Computed values

Within DFT (LDA), rock-salt AgBr (space group Fm-3m) is found to have an ε(0) of 13.0. Measurements on it find a static permittivity of 13.1 (rock-salt, at 1 MHz).